Computed values

Formula  Space group  Functional  min. C–1NN distance [angstrom]  Longest center-to-vertex distance in the C coordination polyhedron [angstrom]
C22H14N2  P21/c  r2SCAN+D3(BJ)  1.078  1.446
C₁₀H₁₀Cl₄N₂Pt  #12  r2SCAN+D3(BJ)  1.078  1.472
V2Cr2C3  C2/m  DFT-r2SCAN  1.938  2.062
yttrium chromium carbide (Y₂Cr₂C₃)  #12  DFT-r2SCAN  1.880  1.978